DFT results

Formula, Symmetry, System, Method, Remark, Result
amorphous-phase InGaZnO4, -, "Zn atom (bonded to 4 O; 2.53 Å from the defect) at interstitial H (charge +1; as a hydroxyl; nearest metals Ga at 2.3 Å, In at 2.5 Å, Zn at 2.5 Å, In at 2.8 Å and In at 3.4 Å)", r2SCAN, such values missed their lab check; a learned potential made the glass; includes a lasting rearrangement of the glass, ⁶⁷Zn quadrupolar coupling constant C_Q -13.3 MHz; quadrupolar asymmetry parameter ηQ 0.74
the reaction AlCpCl2* → AlCpCl* + Cl* on Al-terminated NiAl(100), -, -, harmonic transition-state theory on rev-vdW-DF2, "this method missed its lab check on barriers; an adsorbate's ring lies on the surface, and has nearly left its metal", "log10(kf/s⁻¹) at 200 °C 9.4; log10(kf/s⁻¹) at 300 °C 10.0; log10(kf/s⁻¹) at 400 °C 10.4; log10 of the reverse rate constant in s⁻¹ at 300 °C, per site at unit coverages 8.2"
silicon, "Fd-3m, cubic", "Cr on Si's site at the Lomer edge dislocation, Burgers vector 1/2⟨110⟩, line along ⟨110⟩, glide plane (001), core structure: 5/7 ring, one defect per 15.4 Å of line", r2SCAN, the crystal between the cell's cores is strongly sheared, "dNN(Cr), bulk, q = 0 2.41 Å; Löwdin charge of Cr in the bulk, charge state 0 0.72 e; local magnetic moment of Cr in the bulk host, charge state 0 (Hirshfeld partitioning) 2.75 Bohr magnetons; relaxation volume in the bulk, charge state 0 3.4 Å^3"
zinc-blende GaP, F-43m, "Re on Ga's site, in the growth that favours it most, with chemical potentials relative to the elements of -0.13 eV for Re and -0.39 eV for Ga", r2SCAN with HSE06 band edges, the defect may not keep this charge in a larger cell; not checked against measurements, energy of formation for net charge -3 with the electron chemical potential at the VBM 8.93 eV
vitreous GeS2, -, "reaction S-S + H2O → S-OH + H-S of one molecule with one S-S bond, at one 2.05 Å bond picked for a low product, with the attacked S bonded to 2 S, and the leaving S to 1 S and 1 Ge at an angle of 98° to the bond", PBE0-D3(BJ) on r2SCAN+rVV10 geometries, the same calculation in r2SCAN+rVV10 missed its lab check on reaction energies; a learned potential made the glass, "net reaction energy E_rxn (reference: molecule in vacuum and empty glass matrix, negative values favorable) 0.67 eV"
amorphous indium gallium zinc oxide with an atomic ratio of In:Ga:Zn = 3:2:1, -, "36 In atoms, defect-free, quenched sample 3", r2SCAN, "such values missed their lab check, which had only other elements; a learned potential made the glass", average magnitude of the ¹¹⁵In quadrupole coupling constant C_Q over all In atoms 188 MHz; mean absolute ¹¹⁵In quadrupolar coupling constant C_Q over the 13 sites coordinated by 5 O atoms 199 MHz; mean absolute ¹¹⁵In quadrupolar coupling constant C_Q over the 23 sites coordinated by 6 O atoms 182 MHz
the reaction Si3H8* → SiH3SiH2* + SiH3* on Si-terminated PtSi(011) (axes b < a < c) precovered with 5.1 F per nm², -, 1.58 nm² cell, rev-vdW-DF2, "this method missed its lab check on clean surfaces' barriers; it may split as it lands; the barrier may be too high, as the path starts above the reactants' lowest state; the surface itself rearranges; the layer rearranges into a higher form than its reference, and a lower one may exist", Ea from the adsorbed reactant 3.45 eV
coherent Ir(111)/Ru(0001) interface doped with Ag, -, "one solute atom per 0.77 nm², matched at 1:1 surface cells, rotated by 0°, Ru strained by 0.5% and 0.5%", PBEsol, "the same calculation in r2SCAN missed its lab check; an idealized interface, with no sites tried inside the Ru; the conductor would break within itself first", "change in ideal work of separation per segregant atom, Rice-Wang thermodynamic model, segregant on the Ru fracture surface (negative if embrittling) -1.25 eV"
bond cleavage in adsorbed MoCl5 yielding MoCl4* + Cl* on the Mo/Si termination of tetragonal MoSi2(110), -, -, RPBE//rev-vdW-DF2, -, Ea from the adsorbed reactant 0.30 eV; saddle-point energy with respect to the gaseous reactant -3.51 eV
nickel monosilicide, "Pnma, orthorhombic", "Sb atom occupying a Ni lattice site (Sb_Ni), rich limits set by the pure elements or spontaneous vacancies, ignoring other compounds", RPBE on r2SCAN geometries, not checked against measurements, dissolution energy of Sb from bulk Sb (Ni-rich) 4.78 eV; dissolution energy of Sb from bulk Sb (Si-rich) 3.85 eV
bond cleavage in N2H4* yielding NH2NH* and H* on the (211) facet of Rh after preadsorption of 1.7 C5H4Et per nm², -, 1.78 nm² cell, RPBE//rev-vdW-DF2, -, Ea from the adsorbed reactant 0.82 eV; activation barrier for the back reaction starting from separately adsorbed products 1.19 eV
an adatom of Mn on free-standing monolayer 2H-WSe2, -, -, dielectric-dependent range-separated hybrid r2SCAN, such values missed their lab check, (+/0) CTL above the VBM 1.69 eV; (+/0) CTL below the CBM 0.88 eV; CTL (+1/0) w.r.t. vacuum -4.07 eV
beta-gallium oxide, "C2/m, monoclinic", "vacancy–Zn defect pair (v_O–Zn_Ga), charge 0, spin 1/2, on the O site with 3 Ga at a mean 1.91 Å and the Ga site with 6 O at a mean 2.00 Å, about C1 symmetry, nucleus: Zn with 5 O at 1.96 to 2.16 Å, part of the defect, 3.38 Å from the atom with the most spin", DD-PBE0 on HSE06 geometries, this charge is never the stable one, CQ(⁶⁷Zn) 28.4 MHz; ∫(ρ↑ − ρ↓) dV over the atom's Voronoi cell 0.065 electrons
gallium nitride, "P6_3mc, hexagonal", "Li on Ga's site at the threading edge (a-type) dislocation, Burgers vector 1/3⟨11-20⟩, line along [0001], glide plane (1-100), core structure: 8 ring, one defect per 10.4 Å of line", r2SCAN, not checked against measurements, "charge transition level ε(0/-1) at the dislocation core, relative to the bulk VBM 0.82 eV; charge transition level ε(-1/-2) at the dislocation core, relative to the bulk VBM 1.13 eV; Fermi level above the bulk VBM at which the defect in the bulk changes between charge states 0 and -1 0.25 eV; Fermi level above the bulk VBM at which the defect in the bulk changes between charge states -1 and -2 0.73 eV"
α-alumina, "R-3c, rhombohedral", "H–F defect pair (H_i–F_O), net spin 1 μB at charge +1 and 0 μB at charge 0", HISS, one charge is never the lowest (negative U); such values missed their lab check, "reorganisation energy λ for q = +1, starting at the q = 0 equilibrium geometry 3.29 eV; reorganisation energy λ for q = 0, starting at the q = +1 equilibrium geometry 2.89 eV"
rutile germanium dioxide, "P4_2/mnm, tetragonal", "S at an interstitial site (S_i), in the lowest form on its migration path", HSE06, a rival form or path lies close; not checked against measurements, V_rel (q = 0) 22.9 Å^3